DFT results

Formula	Symmetry	System	Theory	Remark	Result
rutile TiO2	P42/mnm	interstitial Pt	DFT-r2SCAN	-	Q_Bader(Pt), q = +4 1.51 e; Q_Bader(Pt), q = +2 0.86 e
Pt(111) with a single adatom	-	added Pt atom (originally bonded to 3 Pt) carrying 2 Cl and 2 NH3, 1.67 nm² cell	r2SCAN+rVV10	a state may be metastable; its electronic state is in doubt; r2SCAN+rVV10's magnetism here may be an artefact	QTAIM charge of the Pt atom 0.70 e; combined Bader charge of the ligands -0.24 e; Δz of the Pt atom (positive outward) 0.94 Å; shortest platinum–surface bond length 2.82 Å; number of remaining Pt–surface bonds 1
ZrO2	No. 29	Pt at an interstitial site (Pt(i))	DFT-r2SCAN	this charge state isn't settled	Q_Bader(Pt), q = +5 1.47 e; Q_Bader(Pt), q = +4 1.45 e; Q_Bader(Pt), q = +2 0.75 e; Q_Bader(Pt), q = 0 -0.02 e; Q_Bader(Pt), q = -4 -1.21 e
ZnInGaO4	R3m	Pt on Zn's site	DFT-r2SCAN	-	Q_Bader(Pt), q = +3 1.66 e; Q_Bader(Pt), q = +2 1.45 e; Q_Bader(Pt), q = +1 1.18 e; Q_Bader(Pt), q = 0 0.82 e